Simulation summary

When beta′-MoO3 (space group P21/c) (element: Li) is calculated with r²SCAN, the avg. E_bind per interstitial Li atom is 3.07 eV, the average Li intercalation voltage is 3.07 V, the volume increase of the Li-filled structure relative to the unfilled host is -2.9 %, the lithium atoms accommodated per host formula unit is 0.12 and the decomposition energy after filling with lithium (negative if stable) is 9 meV per atom. We ran r²SCAN on the (11-23) surface of CoGa4 (space group R-3m) (no spin) and found that its E_surf is 0.98 J/m^2. When BaYCuTe3 (space group Cmcm) is calculated with r²SCAN, the formation energy per atom is -1.48 eV/atom. When hexagonal ordered Mg0.75Cd0.25Te (space group P6_3/mmc) is calculated with r2SCAN+rVV10, the rigidity modulus is 19 GPa and the elastic modulus (E) is 51 GPa. When hexagonal CsMo3Te3 (space group P6_3/m) is calculated with HSE06, the calculated band gap is 0.00 eV. We ran r2SCAN+rVV10 on trigonal Cl14CsNi14Si14Y21 (space group P-3) and found that its compression modulus is 24 GPa. We ran r²SCAN on orthorhombic GeO6Si2 (space group Pbcn) and found that its volumetric mass density is 3.87 g/cm^3, its formation energy ΔE_cp relative to the most competing phases is 88 meV per atom and its cohesive energy E_c is 5.86 eV/atom. When monoclinic CdCu2SSe3Sn (space group Cm) is calculated with r²SCAN, the volumetric mass density is 5.51 g/cm^3, the formation energy ΔE_cp relative to the most competing phases is 13 meV per atom and the cohesive energy E_c is 3.30 eV/atom. When the (111) surface of Cs3PS4 (space group Pnma) is calculated with r²SCAN, the E_vac − E_VBM is 3.95 eV. When orthorhombic BCo3 (space group Pnma) (elements: metals) is calculated with r²SCAN, the formation energy E_f of the most favorable swap defect between two different elements is 2.30 eV. When the (111) surface of LaIrC2 (space group P41) is calculated with r²SCAN, the E_surf is 1.26 J/m^2. When cubic B6Ba4N12Sr5 (space group P-43m) is calculated with r2SCAN+U ΔSCF, scaled to measurement, the estimated energy of the first Ce³⁺ 4f–5d absorption band is 2.51 eV. When the (100) facet of orthorhombic Hf3Lu2 (space group Cmcm) is calculated with r²SCAN, the electron work function is 2.95 eV. We ran r2SCAN+rVV10 on the (0001) facet of rhombohedral NaO8Pa3 (space group R-3m) and found that its E_vac − E_VBM is 3.61 eV. We ran a search for hops corrected in HSE06 (with a learned potential, which alone relaxed some or all structures) on triclinic Cr2Ni8O11 (space group P-1) and found that its HSE06-calculated migration energy E_m of Cu_i along the easiest route is 4.70 eV. When trigonal O9Pr2Ti3 (space group P-3c1) is calculated with HSE06 (remark: 4f levels left out), the calculated E_g^dir is 3.73 eV.